[MACE-MPA-0 (machine-learned potential)] TiW (space group #65): mean atomic volume = 16.1 Å3/atom
[EAM (force field)] Fe3Co4Pt (space group #139) (remark: doubtful: it relaxed to a cell whose proportions differ from the given one's by over 8%): mean atomic volume = 11.4 Å3/atom
[PBE] Rb4PtPdF12 (space group #166), -2.4% biaxial strain in the (0001) plane: mean atomic volume = 18.6 Å3/atom
[MS2] Ba2ZrPbO6 (space group #87): mean atomic volume = 15.2 Å3/atom
[r2SCAN+D3(BJ)] LiOsO3 (space group #167): mean atomic volume = 9.7 Å3/atom
[PBEsol] ZrTi3Si3Ge (space group #6), -1.5% biaxial strain in the (001) plane: mean atomic volume = 15.3 Å3/atom
[PBEsol] InGaP2 (space group P3m1), -0.75% biaxial strain in the (10-10) plane: mean atomic volume = 22.8 Å3/atom
[PBEsol] Cr5FeSe3Te3 (space group #156), -1% biaxial strain in the (0001) plane: mean atomic volume = 18.2 Å3/atom